Calculated properties

| crystal | symmetry | functional | remark | formation energy referenced to the I4/mcm phases of RbHI₂ and KHI₂ [meV atom⁻¹] |
|---|---|---|---|---|
| KRbH₂I₄ | I422 | LDA (VWN) | doubtful: it includes the strain energy of another functional's geometry | 2.511 |